Simulation summary

revTPSS predicts that the (100) surface of BPS4 (I-4) (13.2 Å film) has an electron affinity of 3.3 eV.
r²SCAN predicts that a neutral Mo interstitial in W3MoS4Te4 (P3m1) (36-atom cell, from the pure elements) (remark: doubtful: it includes the strain energy of another functional's geometry) has a formation energy of 2.5 eV.